## Ca1 Mg1 S2 (space group P4/mmm)
r2SCAN+D4 results
hole mass (harmonic mean over directions): 0.492 m_e